r²SCAN+rVV10 gives Pnma Ir2Si(010) on R-3c Al2O3(11-23) (remark: this method failed a lab check: work of separation) a work of separation W_sep of 1.94 J/m2.
HSE06 + SOC predicts that Zn0.75Cd0.25S0.75Te0.25/Hg0.5625Zn0.125Mg0.3125S0.875Se0.125 on GaAs(001) has a ΔEc (Hg0.5625Zn0.125Mg0.3125S0.875Se0.125 relative to Zn0.75Cd0.25S0.75Te0.25) of -0.958 eV, a ΔEv (Zn0.75Cd0.25S0.75Te0.25 relative to Hg0.5625Zn0.125Mg0.3125S0.875Se0.125) of 0.537 eV, a theoretical bandgap of Zn0.75Cd0.25S0.75Te0.25 of 1.965 eV and a theoretical bandgap of Hg0.5625Zn0.125Mg0.3125S0.875Se0.125 of 1.544 eV.
r²SCAN+rVV10 predicts that a rhombohedral Ni3S2(10-11)/tetragonal MoO2(100) stack has a work of separation W_sep of 0.64 J/m2, a minimum distance across the interface d_min of 1.93 Å and a contact potential difference of -1.52 eV.
r²SCAN gives a substitutional Bi impurity (Ge or Si site) at the Si0.5Ge0.5-on-Si(110) interface (impurity sheet density 1.19×10¹⁴ cm⁻²) (remark: the alloy is an ordered stand-in) a dopant energy on the Ge lattice site in the second Si0.5Ge0.5 atomic layer from the interface, relative to the primary interface site of 0.01 eV, a site energy when replacing silicon in the interior of Si0.5Ge0.5, with the main interface site taken as zero of 0.05 eV and a site energy when replacing germanium in the interior of Si0.5Ge0.5, with the main interface site taken as zero of 0.02 eV.
r²SCAN+rVV10 predicts that P-4m2 AlGaAs2(001) [zincblende (100)] on Fd-3m C(100) has a minimum distance across the interface d_min of 1.95 Å.
r²SCAN gives LaSi on Ge(110) an interfacial energy of -0.89 J/m2.
HSE06 + SOC gives GaAs/AlAs0.6875P0.3125 on GaAs(110) a ΔEc (AlAs0.6875P0.3125 relative to GaAs) of -0.008 eV, a ΔEv (GaAs relative to AlAs0.6875P0.3125) of 0.686 eV, a theoretical bandgap of GaAs of 1.304 eV and a theoretical bandgap of AlAs0.6875P0.3125 of 1.983 eV.
r²SCAN with HSE06 band edges predicts that Ni2Si deposited on ZnO(0001) (remark: this method failed its lab check) has a ΦBn of -0.87 eV and a ΦBp of 3.37 eV.